{"formula": "K4ZnSb2", "sg": "R-3m", "case": "(10-10) surface, 5.1 Å film", "xc": "HSE06", "electron affinity χ [eV]": 1.54}
{"formula": "Cu2ZnI4", "sg": "I-42m", "case": "(101) surface, 10.6 Å film", "xc": "r2SCAN+D3(BJ)-ATM", "electron affinity χ [eV]": 2.86}
{"formula": "orthorhombic Cd3Se2Te(0 1 0) surface", "sg": "#44", "case": "t_film = 13.2 Å", "xc": "HSE06", "electron affinity χ [eV]": 4.10}
{"formula": "Hf3TiS4Se4", "case": "sheet", "xc": "r2SCAN+D3(BJ)", "electron affinity χ [eV]": 5.42}